First-principles data

PBEsol ΔSCF on r²SCAN+rVV10 geometries gives a C atom (in C2H5; bonded to 3 H and C) of reacted ZnEt2 (split into C2H5Zn (on O) and C2H5 (on Zn)) on hydroxylated w-ZnO(0001) with a bridging OH coverage of 5.6 nm⁻² (adsorbed at an areal density of 0.92/nm²) (remark: not checked against measurements; the slab has an unscreened polarization field; other products may be lower) a C 1s binding energy shift vs. C bonded to 3 H and C in gas-phase DEZ of -2.68 eV.

r²SCAN ΔSCF on r²SCAN+rVV10 geometries predicts that a C atom (bonded to H, C and N; one of 2 alike) of intact adsorbed imidazole on Mo(110), with half a layer of O in threefold hollows (2×1) (coverage 0.89 per nm²) (remark: not checked against measurements; at best metastable, as a reacted form is lower) has a core-level C 1s binding-energy shift (relative to C bonded to H, C and N in gaseous imidazole, a mean over 2 such atoms, after adding the adsorbate-free surface's work function) of -0.35 eV, an initial-state part of the C 1s shift (relative to C bonded to H, C and N in gaseous imidazole, a mean over 2 such atoms, after adding the adsorbate-free surface's work function) of 2.23 eV and a final-state (screening) part of the C 1s shift (relative to C bonded to H, C and N in gaseous imidazole, a mean over 2 such atoms, after adding the adsorbate-free surface's work function) of -2.58 eV.

PBEsol ΔSCF on HSE06 geometries predicts that a C atom (bonded to 1 C at 1.69 Å and 3 Si at 1.91 to 1.96 Å; bonded to the added C; 6.4 Å into the 4H-SiC from the interface at the Si face (0001) of 4H-SiC) at C on Si's site (charge 0; 5.8 Å into the 4H-SiC from the interface at the Si face (0001) of 4H-SiC) in a stack of SiO2 on the polar faces of 4H-SiC (remark: atoms' shifts narrowly missed their lab check; one small model of the interface) has a C 1s binding energy shift with respect to the average in the interior of defect-free 4H-SiC of 0.61 eV, a ΔE_init(C 1s) relative to the mean binding energy inside defect-free 4H-SiC of 0.79 eV and a screening term in ΔEB(C 1s), with the mean line inside the defect-free 4H-SiC taken as zero of -0.18 eV.

PBEsol ΔSCF on r²SCAN+rVV10 geometries gives a C atom (bonded to H and 2 C; C-C 1.34 to 1.48 Å; one of 2 alike) of intact adsorbed aniline on clean silicon (111) surface with its 2×2 adatom–rest-atom reconstruction (adsorbed at an areal density of 0.65/nm²) (remark: not checked against measurements; the real surface's full reconstruction is left out; less sure, as electrons probably drifted into a level that the hole pulls down) a carbon 1s core-level binding-energy shift relative to C bonded to H and 2 C in gaseous aniline, a mean over 2 such atoms of -1.05 eV.